DFT results

substitutional In on an Hf site near the amorphous HfO2/amorphous In3GaZn2O8 interface, z = 1.2 Å into a-HfO2 (z = 0 at interface 2), bonding neighbors: 6 O; HSE06 hybrid DFT (remark: one site in one model; shallow levels aren't counted); preferred charge state for a Fermi level at the valence band top of amorphous In3GaZn2O8 1 e; equilibrium defect charge in the n-type limit, EF = EC of amorphous In3GaZn2O8 -1 e